DFT results

Si$_3$N$_4$/Al$_{0.25}$Ga$_{0.75}$N (polar faces), N atom (bonded to 4 Si at 1.73 to 1.97 Å; 3.0 Å from the defect's centre; 4.1 Å into the amorphous Si3N4 from the interface at the N face (000-1) of Al0.25Ga0.75N) at interstitial H (charge -1; 5.4 Å into the amorphous Si3N4 from the interface at the N face (000-1) of Al0.25Ga0.75N) in a stack | HSE06 ΔSCF (remark: atoms' shifts narrowly missed their lab check; one small model of the interface; includes a wider rearrangement of the stack; includes this model's interface dipole) | N 1s core-level shift (CLS) from the mean binding energy inside the Al$_{0.25}$Ga$_{0.75}$N in the absence of the defect 1.04 eV
HZO (HfZrO$_4$) (space group Pc), Vac$_{\mathrm{O}}$–Sc$_{\mathrm{Hf}}$ complex, O site, CN = 2 Hf + 2 Zr, ⟨d⟩ = 2.19 Å, M = 1 μB (q = 0) and 0 μB (q = -1), metastable geometry for q = 0 | r2SCAN (remark: the host also self-traps holes; such barriers missed their lab check, and real ones can be far lower) | classical activation energy for hole capture at charge -1, from the CC diagram 1.82 eV | nonradiative hole capture barrier in the Marcus approximation, charge state -1 before capture 1.82 eV
the reaction Ni(CH2CHCH2)* → Ni* + CH2CHCH2* on Ni/Si-terminated NiSi(010) (axes b < a < c) | harmonic transition-state theory on optB88-vdW//rev-vdW-DF2 (remark: the same calculation in rev-vdW-DF2 missed its lab check on barriers; only an estimate, as no saddle converged) | log₁₀ of the forward rate constant k$_f$ (s⁻¹) at 200 °C 6.0 | log₁₀ of the forward rate constant k$_f$ (s⁻¹) at 300 °C 7.3 | log₁₀ of the forward rate constant k$_f$ (s⁻¹) at 400 °C 8.2 | log10 of the reverse reaction rate per site in s⁻¹ at unit coverages and 300 °C 7.8
gas-phase formation of Nb(CH$_3$)Cl$_4$ and In(CH$_3$)$_2$Cl from NbCl$_5$ and In(CH$_3$)$_3$ via ligand exchange | ωB97X-D3(BJ) | length of the newly formed Nb–C bond in the first product 2.14 Å | Mayer bond index for the Nb-C bond formed in the first product 1.13 | Hirshfeld atomic charge of niobium in product 1 0.75 e | In-Cl distance (new bond, second product) 2.36 Å | Mayer bond order between the newly bonded In and Cl atoms in the second product 0.92 | partial atomic charge of indium in the second product (Hirshfeld method) 0.62 e
AlOs (space group Pm$\bar{3}$m), vacancy-mediated migration of potassium, substitutional on the Os site, paired with V_Os | PBEsol on r²SCAN geometries (remark: not checked against measurements) | solute–vacancy binding enthalpy at 0 K (positive when the pair is bound) 0.70 eV
α-cristobalite SiO2(101) with 4.9 single silanols per nm², Zr atom (in a molecule with no bond to the surface; bonded to 3 N and 5 C) of intact adsorbed ZrCp(NMe2)3, coverage 0.61 per nm² | r²SCAN ΔSCF on r²SCAN+rVV10 geometries (remark: its lab check passed, but had no case like this; its calibration, in a metal, may not carry over; at best metastable, as a reacted form is lower; less sure for a transition metal in a compound) | Zr 3d5/2 core ionization energy (relative to the vacuum level of the surface with no adsorbate, calibrated using one experimental peak) 186.20 eV
single Ti adatom at a square-microfacet (A-type) step on the Pd(111) surface | transition-state theory on PBEsol (remark: the same calculation in r2SCAN+rVV10 missed its lab check on barriers; the adatom is metastable, as it's lower once it enters or rearranges the surface; the prefactor is assumed, and may be tenfold off) | Γ$_{ex}$ per path for step descent at 25 °C 1.7e+08 s⁻¹ | Γ$_{ex}$ per path for step descent at 100 °C 1.3e+09 s⁻¹ | Γ$_{ex}$ per path for step descent at 250 °C 1.3e+10 s⁻¹ | Γ$_{ex}$ per path for step descent at 400 °C 4.6e+10 s⁻¹
melt-quenched amorphous InGaZnO$_4$ (quench rate 3 K/ps), O atom (bonded to 2 In, 1 Ga and 1 Zn; 2.74 Å from the defect) at interstitial H (charge -1; as H on metal; nearest metals Ga at 1.8 Å, In at 1.9 Å, Ga at 2.6 Å, In at 2.8 Å and Zn at 3.5 Å) | r2SCAN (remark: not checked against measurements; a learned potential made the glass; usually not the lowest form at this charge; includes a lasting rearrangement of the glass; without the cell's charged background, about 0.2 eV higher per unit of positive charge; with the core hole its sign may differ) | initial-state O 1s core-level binding energy shift relative to the O average in the defect-free film 0.20 eV | initial-state O 1s core-level shift (CLS) from the same atom's binding energy in the pristine structure 0.05 eV
interstitial H in amorphous Sn-Zn oxide (Sn:Zn = 1:1), mean over sites, Fermi level at the conduction band minimum, against ½H2 | HSE06 (relaxed in HSE06) (remark: a learned potential made the glass; not checked against measurements) | defect formation energy, q = +1 -0.85 eV | energy of formation at charge -1, taking only the hydride form for charge -1 1.19 eV
wurtzite aluminum nitride, point defect Ni$_{\mathrm{Al}}$, charge -1, spin 1, about Cs symmetry, nucleus: Al with 4 N at 1.86 to 1.90 Å, 3.04 Å from the atom with the most spin | r²SCAN on HSE06 geometries | ²⁷Al C$_Q$ -2.29 MHz | spin-up minus spin-down electron count in the atom's Voronoi cell 0.003 electrons
amorphous mixed oxide of indium, gallium and zinc in the atomic proportions 1:1:2, O atom (bonded to 1 Ga and 3 Zn; 3.30 Å from the defect) at an O vacancy with one H 3.7 Å away (charge -1; as H on metal; the missing O was bonded to 2 Ga and 1 Zn; the metals nearest to the vacant site are Zn at 1.4 Å, In at 1.9 Å, Zn at 2.3 Å, Ga at 3.0 Å and Zn at 3.3 Å) | LAK on r²SCAN geometries (remark: such values missed their lab check; a learned potential made the glass; metals trap two of the electrons, and in HSE06 such forms are almost never as stable as charge +1; the sign means little, as η is near 1) | ¹⁷O quadrupole coupling constant (C_Q) 2.59 MHz
amorphous In-Ga-Zn oxide (In:Ga:Zn = 3:2:1), Ga atom (bonded to 4 O; to 5 O without the defect; 3.87 Å from the defect) at an O vacancy with one H 6.8 Å away (charge +1; as H on metal; the missing O was bonded to 2 In, 1 Ga and 1 Zn; the metals nearest to the vacant site are Zn at 1.9 Å, In at 1.9 Å, Ga at 2.3 Å, In at 2.5 Å and In at 3.4 Å) | LAK on r²SCAN geometries (remark: such values missed their lab check; a learned potential made the glass; includes a lasting rearrangement of the glass) | nuclear quadrupole coupling constant C_Q of ⁷¹Ga 20.2 MHz
gas-phase oxygen transfer Rh(EtCp) + N2O → RhO(EtCp) + N2 | PBE0-D3(BJ)//ωB97X-D3(BJ) (remark: the same calculation in ωB97M-V missed its lab check on activation energies; a far lower saddle may exist) | activation enthalpy at 298 K relative to the separated reactants on the triplet surface -33.4 kJ/mol
zirconium silicate (ZrSiO$_4$) (space group I4$_1$/amd), vanadium incorporated on the zirconium sublattice | r²SCAN with HSE06 band edges (remark: such peaks were too low in GaN; this method missed its lab check on levels) | emission peak energy for radiative electron capture in charge state 0 2.33 eV
gallium incorporated at one Sc lattice site 4.8 Å beneath the ScSi(010) surface (Sc-terminated), lattice parameters c < a < b | RPBE on rescaled rev-vdW-DF2 geometries (remark: the same calculation in rev-vdW-DF2 missed its lab check on pure metals; run without spin, though it may be magnetic) | energy change on replacing one scandium atom with gallium drawn from gaseous GaH$_3$ less 3/2 H$_2$, the removed atom going to solid scandium 1.57 eV
indium phosphide (InP) (space group F$\bar{4}$3m), ordered substitutional alloy with Be occupying 1/8 of the In sites, neutral In$_7$BeP$_8$ supercell, space group F$\bar{4}$3m, (111)[11$\bar{2}$] shear, all other stress components relaxed | r2SCAN | E$_{strain}$ at shear strain γ = 1.4% 0.3 meV/atom | E$_{strain}$ at shear strain γ = 3.5% 2.1 meV/atom | E$_{strain}$ at shear strain γ = 7% 8.2 meV/atom | E$_{strain}$ at shear strain γ = 10.5% 18.1 meV/atom | E$_{strain}$ at shear strain γ = 14% 31.6 meV/atom | E$_{strain}$ at shear strain γ = 17.5% 48.1 meV/atom
(110) NiF$_2$, reaction NiI* + F* → Ni vacancy + NiFI(g) at a top Ni atom (originally bonded to 5 F), in-plane supercell area: 1.20 nm2 | HSE06-D3(BJ)//r²SCAN+rVV10 (remark: not checked against measurements) | energy to desorb the etch product 4.86 eV
initially bare Cu(111), then modified (added O: 9.1 per nm²), recoil ejection of CuO from the surface, kick along the outward normal to the group CuO as a whole with ligands that it shared with its neighbours, which has 6 Cu-Cu, 1 Cu-O and 2 O-Cu bonds to the surface and whose Cu lies 0.75 Å below the highest atom, 0.66 nm² cell at 0 K, one trajectory after a recoil of 11.09 eV | r²SCAN molecular dynamics (remark: may be off, as the trajectory didn't conserve energy well) | sphere-integrated magnetic moment on the CuO fragment after 106.34 fs 0.83 μ_B | sphere-integrated magnetic moment on the CuO fragment after 128.87 fs 0.85 μ_B
coordination of the NO$_3$⁻ anion to [Hg(NO$_3$)(H$_2$O)$_5$]⁺ in water to yield neutral [Hg(NO$_3$)$_2$(H$_2$O)$_4$] and release one H$_2$O, ligand, in any protonation state: nitrate | ωB97M-V/SMD//B3LYP-D4 with 12 explicit outer waters (remark: this method missed its lab check; the method's mean absolute error on like measurements is 2.5 log units) | common logarithm of the equilibrium binding constant at 25 °C -2.2 | standard reaction Gibbs energy at 25 °C 12.6 kJ/mol
amorphous mixed oxide of indium, gallium and zinc in the atomic proportions 1:3:2, O atom (bonded to 3 Ga; to 3 Ga and 1 Zn without the defect; 2.28 Å from the defect) at an O vacancy (charge 0; the missing O was bonded to 1 In, 2 Ga and 1 Zn; nearest metals In at 1.6 Å, Ga at 2.0 Å, Zn at 2.1 Å, Ga at 2.2 Å and Zn at 3.6 Å) | HSE06 on r²SCAN geometries (remark: such values missed their lab check; a learned potential made the glass) | ¹⁷O quadrupole coupling constant (C_Q) 3.93 MHz
cubic yttrium oxide, Vac$_{\mathrm{O}}$–Ge$_{\mathrm{Y}}$ complex, charge -2, spin 1/2, on the Y site with 6 O at a mean 2.28 Å, about C1 symmetry, nucleus: O with 3 Y at 2.11 to 2.19 Å, 3.3 Å from the atom with the most spin | DD-PBE0 on HSE06 geometries | isotropic ¹⁷O hyperfine constant A$_{iso}$ -10.3 MHz | A$_{dip}$(¹⁷O) (A∥ = A$_{iso}$ + 2A_dip) -2.68 MHz | oxygen-17 quadrupole coupling constant (QCC) 1.10 MHz | spin-up minus spin-down electron count in the atom's Voronoi cell 0.025 electrons
CoAl (space group Pm-3m), under a constant hydrostatic pressure of 8 GPa, in tension along [111], other stresses relaxed, stress and strain counted from the hydrostatic state | r2SCAN (remark: run without spin, though a magnetic state lies lower at the highest stress) | Cauchy stress at 15% tensile strain 34.8 GPa | Cauchy stress at 17.5% tensile strain 36.6 GPa | Cauchy stress at 20% tensile strain 37.9 GPa | Cauchy stress at 22.5% tensile strain 38.6 GPa | Cauchy stress at 25% tensile strain 38.9 GPa | Cauchy stress at 27.5% tensile strain 39.0 GPa
amorphous Ga-Zn oxide (Ga:Zn = 1:1), O atom (bonded to 4 Zn; 3.14 Å from the defect) at an O vacancy (charge 0; the missing O was bonded to 2 Ga and 2 Zn; nearest metals Ga at 1.2 Å, Ga at 1.6 Å, Zn at 2.4 Å, Zn at 2.4 Å and Zn at 3.4 Å) | r2SCAN (remark: not checked against measurements; a learned potential made the glass; with the core hole its sign may differ) | initial-state O 1s core-level binding energy shift relative to the O average in the defect-free film -0.04 eV | initial-state O 1s core-level shift (CLS) from the same atom's binding energy in the pristine structure 0.12 eV
Al(CH$_2$CHCH$_2$)(C$_2$H$_5$)(ads) → Al(CH$_2$CHCH$_2$)(ads) + C$_2$H$_5$(ads) on Ni$_2$Al$_3$(10$\bar{1}$1) with Al termination | harmonic transition-state theory on optB88-vdW//rev-vdW-DF2 (remark: the same calculation in rev-vdW-DF2 missed its lab check on barriers; the saddle has no imaginary mode on a rigid slab; the barrier may be too low, as DFT didn't follow the whole path) | log₁₀ of the forward rate constant k$_f$ (s⁻¹) at 200 °C 4.8 | log₁₀ of the forward rate constant k$_f$ (s⁻¹) at 300 °C 6.5 | log₁₀ of the forward rate constant k$_f$ (s⁻¹) at 400 °C 7.6 | log10 of the reverse reaction rate per site in s⁻¹ at unit coverages and 300 °C 4.6